Calculated properties

## BeCu₂GeS₄ in Ama2
PBEsol results
remark: doubtful: it relaxed to a cell whose proportions differ from the given one's by over 8%
E_f: -0.53 eV atom⁻¹

## hafnium vanadium sulfide (Hf₂VS₆) in R3̄, +3% biaxial strain parallel to (0001)
HSE06+D3(BJ) results
remark: doubtful: the run may have ended in a false, metastable or unconverged electronic or spin state
computed band-gap energy: 0.00 eV

## lanthanum copper sulfide (La₂Cu₂S₅) in P4₂/m
PBEsol+DMFT results
maximum PM-phase persistent d-shell moment: 0.039 μ_B
highest instantaneous on-site magnetic moment of the d electrons: 0.472 μ_B
m*/m_band: 1.019

## In₂B₂Al₃As₇ in R3m
HSE03 results
computed band-gap energy: 0.00 eV

## titanium vanadium nitride (Ti₄VN₄) in I4/m
BEEF-vdW results
E_f: -1.47 eV atom⁻¹

## Ca₈Bi₃PO₂ in Amm2
r²SCAN results
effective mass of electrons: 0.26 m₀

## SnAsS3 in C2/m
TPSS results
remark: doubtful
k at 589 nm: 0.717
193 nm refractive index: 1.638

## hexagonal LiO in P63/mmc, -4.5% biaxial strain in the (10-10) plane
AM05 results
remark: doubtful
harmonic average of the effective mass of holes over crystal directions: 1.771 m₀

## Co-Rh-Cu-Al compound CoRh₃Cu₄Al₈ in Imm2, -0.75% biaxial strain parallel to (001)
r²SCAN results
lattice parameter along the a axis: 5.014 Å
lattice parameter b: 7.956 Å
cell parameter along the c axis: 10.25 Å
density: 6.801 g/cm3
avg. NN distance r_NN: 2.504 Å
shortest Cu–neighbor distance in the first coordination shell: 2.496 Å

## zirconium tungsten molybdenum silicide (ZrW₂MoSi₄) in C2/m
HSE06 results
mean density of states in a window of roughly ±0.2 eV centred on E_F: 0.302 states/eV per atom

## Mg-La-Au-Ag compound Mg₄La₂AuAg in Amm2, Amm2 ordered phase, 67% dissimilar pairs
r²SCAN results
mean density of states in a window of roughly ±0.4 eV centred on E_F: 0.598 states/eV per atom

## Sr-Pd-Sn compound SrPdSn₂ in Cmcm
HSEsol results
computed band-gap energy: 0.00 eV